When Pd5PbSb in P4/mmm is calculated with PET-MAD-S 1.6 (machine-learned potential), the B0 is 124 GPa.

We ran PET-OMat-S (machine-learned potential) on Pt2Pb3Se3Te2 in R-3m and found that its B0 is 60 GPa.